Computed values

AlClI3 adsorbed on Al/Cu-terminated θ-CuAl2(101) by optB88-vdW//rev-vdW-DF2 (remark: the same calculation in rev-vdW-DF2 missed its lab check; some starts fell apart, so it may be short-lived) => formation energy relative to Al(s), HCl(g), HI(g) and H2(g) -5.94 eV
C2 adsorbed on the Al/Co-terminated (110) surface of CoAl precovered with Al at 14.3 nm⁻², lateral cell area: 0.91 nm² by r2SCAN+rVV10//rev-vdW-DF2 (remark: the same calculation in rev-vdW-DF2 missed its lab check on clean surfaces; an adsorbed state may be short-lived; the slab's lower magnetic state isn't used) => formation energy w.r.t. CH4(g) + H2(g) 4.13 eV